First-principles data

MS2 gives TiCu4Al in F-43m, No. 216 (remark: doubtful: it includes the strain energy of another functional's geometry) an energy of formation of -0.14 eV/atom.

r²SCAN predicts that ZrTaNb2Ge2 in P4mm, No. 99 has an energy of formation of -0.54 eV/atom.

WC predicts that HfSe2 in P21/c, No. 14 has an energy of formation of -1.27 eV/atom.

AM05 predicts that MoAu2Cu in P4/mmm, No. 123 has an energy of formation of 0.10 eV/atom.

optB88-vdW predicts that CaPtN in P4/mmm, No. 123 has an energy of formation of -1.06 eV/atom.

GGA-PBEsol gives TiCoCuAl in Pmmm, No. 47 an energy of formation of -0.34 eV/atom.

MACE-MPA-0 (machine-learned potential) predicts that ordered Mg0.5Zn0.5S0.25Te0.75 in Cm, No. 8 has an energy of formation of -0.76 eV/atom.

PET-OMAD-S (machine-learned potential) predicts that MgHfIrTl in F-43m has an energy of formation of -0.18 eV/atom.

HSE gives NbPtS3Se in P3m1, No. 156 (remark: doubtful: it includes the strain energy of another functional's geometry) an energy of formation of -0.72 eV/atom.

PBEsol+D3(BJ) gives HgTl2PbBr4 in C2/m, No. 12 (remark: doubtful: it includes the strain energy of another functional's geometry) an energy of formation of -0.83 eV/atom.

PET-OMAD-S (machine-learned potential) predicts that CaIrGaAl in R3m, No. 160 has an energy of formation of -0.56 eV/atom.

HSE gives LiInCu4 in F-43m, No. 216 an energy of formation of -0.11 eV/atom.

GGA-PBEsol gives Pb3P4 in P-43m, No. 215 an energy of formation of 0.39 eV/atom.

r²SCAN gives MgZn2SbS4 in I-42m, No. 121 an energy of formation of -0.66 eV/atom.

r²SCAN+D3(BJ) gives Fr2Cu2TiTe4 in C222, No. 21 an energy of formation of -0.81 eV/atom.

GAM predicts that Ca3Cd2As4 in C2/m has an energy of formation of -0.40 eV/atom.

PET-MAD-S 1.6 (machine-learned potential) gives FrK3Cl4 in Cmmm, No. 65 an energy of formation of -2.19 eV/atom.

HSE predicts that VHf2WC4 in Pmmm (remark: doubtful: it includes the strain energy of another functional's geometry) has an energy of formation of -0.49 eV/atom.

LDA gives MgYSn2 in P4/mmm, No. 123 an energy of formation of -0.58 eV/atom.

GGA-PBEsol predicts that CuRhS2 in R-3m, No. 166 has an energy of formation of -0.38 eV/atom.

HSE gives TiSnS2Te2 in C2, No. 5 an energy of formation of -0.58 eV/atom.

MACE-MPA-0 (machine-learned potential) predicts that Ti2WNi in Fm-3m, No. 225 has an energy of formation of -0.18 eV/atom.

GGA-PBEsol gives Mo2NbSb in P42/mmc, No. 131 an energy of formation of -0.10 eV/atom.

optB88-vdW predicts that Ca2Pd2Zn in Immm, No. 71 (remark: doubtful: it includes the strain energy of another functional's geometry) has an energy of formation of -0.76 eV/atom.